{"formula": "gaseous Ru(acac)2⁺", "case": "cation of: bis(acetylacetonato)ruthenium", "xc": "ωB97M-V//ωB97X-D3(BJ)", "2S+1 (ground state)": 4}
{"formula": "gaseous PdCp(NH2)", "case": "name: amido(cyclopentadienyl)palladium", "xc": "ωB97M-V//ωB97X-D3(BJ)", "2S+1 (ground state)": 1}
{"formula": "gaseous FeOCl2⁺", "case": "rearranged, cation of: dichlorooxoiron", "xc": "ωB97M-V//ωB97X-D3(BJ)", "2S+1 (ground state)": 6}
{"formula": "gaseous Zr(OH)⁻", "case": "anion of: hydroxozirconium", "xc": "ωB97M-V//ωB97X-D3(BJ)", "2S+1 (ground state)": 3}
{"formula": "gaseous Ni(CH3O)Cp", "xc": "ωB97M-V//ωB97X-D3(BJ)", "multiplicity of the electronic ground state": 3}
{"formula": "gaseous InCl2", "xc": "ωB97M-V//PBE0-D3(BJ)", "ground-state 2S+1": 2}
{"formula": "gaseous TeF5⁺", "case": "cation of: tellurium pentafluoride", "xc": "ωB97M-V//ωB97X-D3(BJ)", "2S+1 (ground state)": 1}
{"formula": "gaseous AlCl2(NH3)⁻", "case": "in loosely held pieces, anion of: amminedichloroaluminium", "xc": "ωB97M-V//ωB97X-D3(BJ)", "2S+1 (ground state)": 1}
{"formula": "gaseous MoO(NMe2)⁻", "case": "anion of: (dimethylamido)oxomolybdenum", "xc": "ωB97M-V//ωB97X-D3(BJ)", "2S+1 (ground state)": 3}
{"formula": "gaseous TeO2Br⁺", "case": "rearranged, cation of: bromodioxotellurium", "xc": "ωB97M-V//ωB97X-D3(BJ)", "2S+1 (ground state)": 1}
{"formula": "gaseous FeF3⁻", "case": "anion of: iron trifluoride", "xc": "ωB97M-V//ωB97X-D3(BJ)", "2S+1 (ground state)": 5}
{"formula": "gaseous RhCp(NCMe)⁺", "case": "cation of: (acetonitrile)(cyclopentadienyl)rhodium", "xc": "ωB97M-V//ωB97X-D3(BJ)", "2S+1 (ground state)": 2}
{"formula": "gaseous IrH(PF3)⁻", "case": "anion of: hydrido(trifluorophosphine)iridium", "xc": "ωB97M-V//ωB97X-D3(BJ)", "2S+1 (ground state)": 2}
{"formula": "gaseous Mo(O)Me⁻", "case": "anion of: methyloxomolybdenum", "xc": "ωB97M-V//ωB97X-D3(BJ)", "remark": "a ground state's spin is unsure", "2S+1 (ground state)": 3}
{"formula": "gaseous FeH(CO)⁺", "case": "cation of: carbonylhydridoiron", "xc": "ωB97M-V//ωB97X-D3(BJ)", "2S+1 (ground state)": 5}
{"formula": "gaseous RuOBr3⁺", "case": "cation of: tribromooxoruthenium", "xc": "ωB97M-V//ωB97X-D3(BJ)", "2S+1 (ground state)": 3}
{"formula": "gaseous AlMe(acac)⁻", "case": "anion of: (acetylacetonato)(methyl)aluminium", "xc": "ωB97M-V//ωB97X-D3(BJ)", "remark": "a ground state's spin is unsure", "2S+1 (ground state)": 3}
{"formula": "gaseous IrCp(SMe2)⁻", "case": "anion of: (cyclopentadienyl)(dimethyl sulfide)iridium", "xc": "ωB97M-V//ωB97X-D3(BJ)", "2S+1 (ground state)": 2}
{"formula": "gaseous Ni(C2H4)⁺", "case": "cation of: (ethylene)nickel", "xc": "ωB97M-V//ωB97X-D3(BJ)", "2S+1 (ground state)": 2}
{"formula": "gaseous Mo(CNMe)", "case": "name: (methyl isocyanide)molybdenum", "xc": "ωB97M-V//ωB97X-D3(BJ)", "remark": "a ground state's spin is unsure", "2S+1 (ground state)": 5}
{"formula": "gaseous Ru(Me-amd)2(CO)⁺", "case": "cation of: carbonylbis(N,N'-dimethylacetamidinato)ruthenium", "xc": "ωB97M-V//ωB97X-D3(BJ)", "2S+1 (ground state)": 2}
{"formula": "gaseous MoBr⁺", "case": "cation of: molybdenum monobromide", "xc": "ωB97M-V//ωB97X-D3(BJ)", "2S+1 (ground state)": 5}
{"formula": "gaseous Rh(SiH3)⁺", "case": "rearranged, cation of: (silyl)rhodium", "xc": "ωB97M-V//ωB97X-D3(BJ)", "2S+1 (ground state)": 2}
{"formula": "gaseous GaFBr⁺", "case": "cation of: bromofluorogallium", "xc": "ωB97M-V//ωB97X-D3(BJ)", "2S+1 (ground state)": 1}